compound	symmetry	system	method	remark	result
trigonal Te	-	uniaxially strained by +3.6% along [0001]	PET-MAD-S 1.6 (machine-learned potential)	-	lowest ω$_{opt}$(Γ) (< 0 if imaginary) 77.29 1/cm
Pb3SnSeTe3	P4/mmm	-0.5% uniaxial strain along [110]	DFT-PBEsol	-	elastic strain energy 0.390 meV atom⁻¹; σ (uniaxial, tension positive) -0.691 GPa
Al$_{2}$CS	R-3m	-	r²SCAN+D3(BJ)	-	calculated minimum direct band gap 1.219 eV
TiNb$_{2}$Ta$_{2}$N$_{5}$	C2/m	-	DFT-PBEsol	-	electronic density of states near the Fermi level (within about 0.2 eV) 0.402 states/eV per atom
Mn2ZnS3	Immm	+1.5% uniaxial strain along [001]	DFT-PBEsol	not the ground state	largest S–ligand distance in the first coordination shell 2.514 Å; mean lateral strain ε$_{lat}$ -0.322 %
Ni$_{3}$Fe$_{2}$Mn	C2/m	-	PET-OMat-S (machine-learned potential)	-	shear modulus (VRH average) 70.03 GPa; modulus of elasticity (Hill average) 176.5 GPa; Voigt-Reuss-Hill Poisson ratio ν$_{VRH}$ 0.260; isotropic aggregate V$_{P}$ 5.100 km/s; polycrystalline transverse sound velocity 2.905 km/s; Debye temperature from elastic constants 426.8 K
GeTeSe$_{4}$	Cmmm	-	DFT-PBE	-	electronic density of states near the Fermi level (within about 0.2 eV) 0.611 states/eV per atom
1H-AlCaSi	-	+1% (0001) biaxial strain	MACE-MPA-0 (machine-learned potential)	-	lowest ω$_{opt}$(Γ) (< 0 if imaginary) 90.23 1/cm
InAgBr$_{2}$	P-3m1	+4.5% biaxial (0001) strain at constant perpendicular cell length	optB88-vdW	-	calculated minimum direct band gap 1.771 eV
ordered Sn$_{0.125}$Si$_{0.875}$	P2$_{1}$/m	uniaxially strained by +1.6% along [001]	MACE-MPA-0 (machine-learned potential)	-	V/N 22 A^3/atom
SnBeCTe	I2$_{1}$2$_{1}$2$_{1}$	under an applied pressure of 1.5 GPa	DFT (r2SCAN)	-	largest Te–ligand distance in the first coordination shell 2.745 Å; relative change in volume ΔV/V$_{0}$ -1.841 %
Cu2WS4	-	sheet, +4% biaxial strain in its plane	hybrid DFT (HSE06)	-	calculated electronic band gap 2.2 eV